Calculated properties

At the SevenNet-0 (machine-learned potential) level, F substituting for O in Al6O (R-3m) (1 in 4) shows a substitution energy of 1.29 eV.
According to DFT (PBEsol), substitutional cadmium on the sodium site (Cd_Na) in cubic NaLi7O4 (P-43m, #215) (sublattice concentration 1/4) (remark: doubtful: it includes the strain energy of another functional's geometry) has a substitution energy of 3.00 eV.
According to rSCAN, Bi substituting for Mo in NbMoSe4 (P-6m2) (1 in 4) (remark: doubtful: it includes the strain energy of another functional's geometry) has a substitution energy of 4.26 eV.
At the DFT (PBEsol) level, substitutional carbon on the germanium site (C_Ge) in rhombohedral SiGe (R-3m, #166) (in-plane biaxial strain of -1%, (0001) orientation (pseudocubic {111}), 1-in-14 substitution) shows a substitution energy of 1.39 eV.
At the DFT (PBEsol) level, substitutional phosphorus on the carbon site (P_C) (next to 4 Hf and 2 Ta) in tetragonal HfTa2C3 (I4/mmm, #139) (sublattice concentration 1/15) shows a substitution energy of 1.79 eV.
According to LAK, Ga substituting for Sn in Si4Ge3Sn (P1) (1 in 4) (remark: doubtful: it includes the strain energy of another functional's geometry) has a substitution energy of -0.23 eV.
According to PET-OMAD-S (machine-learned potential), substitutional nitrogen on the sulfur site (N_S) (site 2 of 3) in trigonal WMoS3Te (P3m1, #156) (biaxially strained by +3% in the ordered crystal's own (0001) plane, 1 out of 12) (remark: doubtful: it includes the strain energy of another functional's geometry) has a substitution energy of 1.74 eV.
According to rVV10, B substituting for Ge (site 2 of 3) in Ge3Bi2Te6 (Cm) (1 in 9) has a substitution energy of 2.24 eV.
According to PET-OMat-S (machine-learned potential), substitutional carbon on the phosphorus site (C_P) (next to 1 Al and 3 Ga) in rhombohedral GaAlP2 (R3m, #160) (sublattice concentration 1/14) has a substitution energy of 2.44 eV.
According to DFT (PBE), Cd substituting for Cu in L12 AlCu3 (Pm-3m) (1 in 24) has a substitution energy of 0.85 eV.
At the r²SCAN+D3(BJ) level, substitutional antimony on the tin site (Sb_Sn) in trigonal TiSnS2Te2 (P3m1, #156) (sublattice concentration 1/4) shows a substitution energy of 0.63 eV.
At the rev-vdW-DF2 level, V substituting for W in NbWSe2Te2 (P3m1) (1 in 4) shows a substitution energy of -0.55 eV.
At the RPBE level, substitutional bismuth on the tin site (Bi_Sn) (site 2 of 2) in rhombohedral MgZnSn2O6 (R3, #146) (sublattice concentration 1/8) (remark: doubtful: it includes the strain energy of another functional's geometry) shows a substitution energy of 2.47 eV.
According to revPBE, substitutional titanium on the magnesium site (Ti_Mg) in C15 MgZn2 (Fd-3m, #227) (sublattice concentration 1/8) has a substitution energy of -0.06 eV.
At the PET-MAD-S 1.6 (machine-learned potential) level, substitutional indium on the tin site (In_Sn) in orthorhombic SnSi3CGe3 (Pmm2, #25) (sublattice concentration 1/4) shows a substitution energy of -0.05 eV.
According to PET-OMat-S (machine-learned potential), Zr substituting for Y (site 3 of 3) in Y3Sc4N7 (R3m) (1 in 9) has a substitution energy of -0.87 eV.